First-principles data

Y3FeTe (yttrium iron telluride) (P21/m)
functional: r²SCAN
average spin moment ms per Fe site including the moments it induces: 1.46 Bohr magnetons

AgB2F8 (C2/m)
functional: r2SCAN+rVV10
average spin moment ms per Ag site including the moments it induces: 1 Bohr magnetons

NaFeTc2O8 (sodium iron technetium oxide) (C2/m)
functional: r²SCAN
average spin moment ms per Fe site including the moments it induces: 2.99 Bohr magnetons

BaGdFe2O5 (barium gadolinium iron oxide) (Pmma)
functional: r²SCAN
average spin moment ms per Gd site including the moments it induces: 6.99 Bohr magnetons

V3MoCr2 intermetallic (P4/mmm)
functional: r²SCAN
average spin moment ms per Cr site including the moments it induces: 1.7 Bohr magnetons

C22H12MnO8 (P-1)
functional: r2SCAN+rVV10
average spin moment ms per Mn site including the moments it induces: 5 Bohr magnetons

Ca2NbVO6 (calcium niobium vanadium oxide) (P-1)
functional: r²SCAN
average spin moment ms per V site including the moments it induces: 1.93 Bohr magnetons

Sc4CoNi2Rh intermetallic (R-3m)
functional: r²SCAN
average spin moment ms per Co site including the moments it induces: 1.67 Bohr magnetons

La2NiSnO6 (lanthanum nickel tin oxide) (R-3)
functional: r2SCAN+U
average spin moment ms per Ni site including the moments it induces: 2 Bohr magnetons

PdAgAs2O7 (C2)
functional: r²SCAN
average spin moment ms per Pd site including the moments it induces: 1 Bohr magnetons

C10H12Cl2CuO6 (C2/c)
functional: r2SCAN+rVV10
average spin moment ms per Cu site including the moments it induces: 1 Bohr magnetons

LuVO3 (Pnma)
functional: r2SCAN+U
average spin moment ms per V site including the moments it induces: 2 Bohr magnetons

Ba2MnInS5 (barium manganese indium sulfide) (Cmc21)
functional: r2SCAN+rVV10
average spin moment ms per Mn site including the moments it induces: 4 Bohr magnetons

CaRuF5 (calcium ruthenium fluoride) (P21/c)
functional: r²SCAN
average spin moment ms per Ru site including the moments it induces: 1 Bohr magnetons

BaMoAs2O8 (P-3)
functional: r2SCAN+U
average spin moment ms per Mo site including the moments it induces: 2 Bohr magnetons

Ca2CrTa2O8 (P-1)
functional: r2SCAN+U
average spin moment ms per Cr site including the moments it induces: 4 Bohr magnetons